Simulation summary

| compound | system | functional | ground-state partial charge on O from Bader analysis [e] | O Bader charge (core-hole state, incl. hole charge) [e] | ΔN_Bader of the adsorbate (core-hole state minus ground state, overestimates charge transfer) | range of initial-state O 1s core-level shifts among like atoms (max − min) [eV] |
|---|---|---|---|---|---|---|
| hydroxylated α-cristobalite SiO2(101) (single silanols, 4.9 OH/nm²) | O atom (bonded to C and Nb; one of 5 alike) of intact adsorbed Nb(OEt)5, surface concentration Γ = 0.61 nm⁻² | r2SCAN on r2SCAN+rVV10 geometries | -1.17 | -0.71 | 0.07 | 0.44 |